1. junction between PbZrO3 and Sr0.5Ba0.5ZrO3, pseudomorphic on PbZrO3(001): a dielectric-dependent hybrid with spin–orbit coupling (remark: this method failed a lab check: barrier for electrons) band offset CBM(Ba0.5Sr0.5ZrO3) − CBM(PbZrO3) 0.873 eV
2. Pm-3m BaNbO3(111) on C2/c Ta2O5(100): r2SCAN+rVV10 (remark: this method failed a lab check: work of separation) work of separation (WoS) 3.33 J/m²
3. SnO2(110) (P42/mnm)/TiS3(10-1) (P21/m) stack: r2SCAN+rVV10 with HSE06 band edges band offset VBM(SnO2) − VBM(TiS3) -3.11 eV, band offset CBM(SnO2) − CBM(TiS3) -1.35 eV
4. junction between In0.5Ga0.5As0.3125P0.6875 and In0.125Al0.0625Ga0.8125As, pseudomorphic on GaAs(001): HSE06 with spin–orbit coupling band offset CBM(In0.125Al0.0625Ga0.8125As) − CBM(In0.5Ga0.5As0.3125P0.6875) -0.0940 eV, band offset VBM(In0.5Ga0.5As0.3125P0.6875) − VBM(In0.125Al0.0625Ga0.8125As) -0.254 eV, computed energy gap of In0.5Ga0.5As0.3125P0.6875 1.54 eV, computed energy gap of In0.125Al0.0625Ga0.8125As 1.19 eV
5. ZnS(10-10) (P63mc)/PbTiO3(100) (P4mm) stack: r2SCAN+rVV10 with HSE06 band edges band offset VBM(ZnS) − VBM(PbTiO3) 0.517 eV, band offset CBM(ZnS) − CBM(PbTiO3) 1.10 eV
6. YMg(100) (Pm-3m) on a BaO(100) (Fm-3m) substrate: r2SCAN+rVV10 minimum interfacial distance 2.17 Å, interface dipole 2.14 eV
7. P-3m1 MgI2(0001) on Fm-3m MgO(100): r2SCAN+rVV10 work of separation (WoS) 0.258 J/m², minimum interfacial distance 3.49 Å, interface dipole 0.0179 eV
8. junction between Ga0.8125Al0.1875N and Al0.75In0.25N, pseudomorphic on Ga0.8125Al0.1875N(0001): HSE06 with spin–orbit coupling (remark: this method failed a lab check: barrier for holes) band offset VBM(Al0.1875Ga0.8125N) − VBM(In0.25Al0.75N) 0.0969 eV
9. Mo2N(001) (I41/amd) on a CrN(100) (Fm-3m) substrate: r2SCAN+rVV10 minimum interfacial distance 2.08 Å, interface dipole 0.367 eV
10. P63mc MoN(10-10) on I-4 ZnGa2Te4(100): r2SCAN+rVV10 (remark: this method failed a lab check: work of separation) work of separation (WoS) 1.03 J/m²
11. R-3m Ti5Al2C3(0001) on Fm-3m Au(100), fit 2: r2SCAN+rVV10 work of separation (WoS) 4.34 J/m², minimum interfacial distance 2.66 Å, V_CPD -0.330 eV
12. junction between Ga0.6875Al0.3125Sb and Ga0.875In0.125Sb, pseudomorphic on InAs(001): HSE06 with spin–orbit coupling band offset CBM(In0.125Ga0.875Sb) − CBM(Al0.3125Ga0.6875Sb) -0.345 eV, band offset VBM(Al0.3125Ga0.6875Sb) − VBM(In0.125Ga0.875Sb) -0.183 eV, computed energy gap of Ga0.6875Al0.3125Sb 0.996 eV, computed energy gap of Ga0.875In0.125Sb 0.468 eV
13. AlSb(111)B (F-43m)/MoS2(0001) (P63/mmc) stack: r2SCAN+rVV10 with HSE06 band edges band offset VBM(AlSb) − VBM(MoS2) 0.243 eV, band offset CBM(AlSb) − CBM(MoS2) 0.351 eV
14. Ga2Mg3Y (Immm, orthorhombic): r2SCAN magnetic moment per atom 0.00 Bohr magnetons per atom
15. HfTe2(0001) (P-3m1) on an AlAs(110) (F-43m) substrate: r2SCAN+rVV10 (remark: this method failed a lab check: work of separation) work of separation (WoS) 0.220 J/m²
16. GaGeTe(0001) (R-3m) on a CdS(111)A (F-43m) substrate: r2SCAN+rVV10 work of separation (WoS) 0.366 J/m², minimum interfacial distance 3.20 Å, interface dipole -0.566 eV
17. Cu(100) (Fm-3m) on a BiVO4(010) (Pbcn) substrate: r2SCAN+rVV10 (remark: this method failed a lab check: work of separation) work of separation (WoS) 1.07 J/m²
18. GaN(111)A (F-43m) on a 6H SiC(0001)B substrate: r2SCAN+rVV10 work of separation (WoS) 7.20 J/m², minimum interfacial distance 1.88 Å
19. ScPt2Si (Cmcm): r2SCAN incompressibility 189 GPa
20. ZrSi2(001) (Cmcm) on a TiO2(100) (P42/mnm) substrate: r2SCAN+rVV10 (remark: this method failed a lab check: work of separation) work of separation (WoS) 1.19 J/m²
21. Sn(110) (I41/amd) on an Ir2Si(100) (Pnma) substrate, lattice match 2: r2SCAN+rVV10 work of separation (WoS) 3.08 J/m², minimum interfacial distance 2.61 Å, V_CPD -0.376 eV
22. SrMg2N2(10-11) (P-3m1) on an Al2O3(01-12) (R-3c) substrate, lattice match 2: r2SCAN+rVV10 work of separation (WoS) 1.40 J/m², minimum interfacial distance 1.92 Å, interface dipole -1.59 eV
23. MoSSe on antimonene: HSE06 with r2SCAN's spin-orbit shift computed energy gap of antimonene 1.47 eV, computed energy gap of MoSSe 1.94 eV
24. PbTi3O7(100) (P21/m)/LaTaO4(001) (P21/c) stack: r2SCAN+rVV10 with HSE06 band edges band offset VBM(PbTi3O7) − VBM(LaTaO4) 1.01 eV, band offset CBM(PbTi3O7) − CBM(LaTaO4) -0.707 eV